Computed values

* Al4P2AsSb in Cm: GFN1-xTB (tight binding) min. optical phonon freq. at Γ (imag. as negative) 16.15 cm⁻¹
* 2H-tungsten diselenide: r²SCAN+rVV10 min. optical phonon freq. at Γ (imag. as negative) 21.79 cm⁻¹
* strontium tin oxide SrSnO2 in R3m: MACE-MPA-0 (machine-learned potential) min. optical phonon freq. at Γ (imag. as negative) 101.1 cm⁻¹
* Ti-Ta-Al compound TiTa2Al9 in Fmmm, +1.5% biaxial strain in the (001) plane: PET-OMat-S (machine-learned potential) min. optical phonon freq. at Γ (imag. as negative) 79.25 cm⁻¹
* Al2AsSb in P4/mmm, at 2 GPa: DFT-LDA min. optical phonon freq. at Γ (imag. as negative) -46.91 cm⁻¹
* LuTaO4 in P-4m2: GGA-PBEsol min. optical phonon freq. at Γ (imag. as negative) -154.5 cm⁻¹
* CaZrAs2Si2 in Imm2: PET-OMat-S (machine-learned potential) min. optical phonon freq. at Γ (imag. as negative) -57.84 cm⁻¹
* InGa5As5Sb in P3m1: GFN1-xTB (tight binding) min. optical phonon freq. at Γ (imag. as negative) 23.46 cm⁻¹
* SnSi5Ge6 in C2: SevenNet-l3i5 (machine-learned potential) min. optical phonon freq. at Γ (imag. as negative) 80.14 cm⁻¹
* cadmium zinc sulfide CdZnS2 in P3m1, -4.5% biaxial strain in the (0001) plane: GGA-PBE min. optical phonon freq. at Γ (imag. as negative) 27.84 cm⁻¹
* hcp indium in P63/mmc: optB88-vdW min. optical phonon freq. at Γ (imag. as negative) 32.10 cm⁻¹
* Na2Sb2TeSe3 in Pm, -1% biaxial strain in the (001) plane: GGA-PBEsol min. optical phonon freq. at Γ (imag. as negative) 43.53 cm⁻¹
* ZrGa3 in I4/mmm: GGA-PBEsol min. optical phonon freq. at Γ (imag. as negative) 52.72 cm⁻¹
* orthorhombic tridymite (silicon dioxide) in C2221: r²SCAN+D3(BJ) min. optical phonon freq. at Γ (imag. as negative) 55.16 cm⁻¹, mean clamped-ion dielectric constant 2.193, long-wavelength refractive index n∞ averaged over polarisation directions 1.481; vs measured: SiO2 (amorphous): refractive index 1.46 (glass); SiO2 (α-quartz, P3121): electronic permittivity 2.4
* Zr3N in R-3c, -2.25% biaxial strain in the (0001) plane, other dimensions held: PET-OMAD-S (machine-learned potential) min. optical phonon freq. at Γ (imag. as negative) 113.8 cm⁻¹
* TaMoW2 in Pmmm: GGA-PBEsol min. optical phonon freq. at Γ (imag. as negative) 144.6 cm⁻¹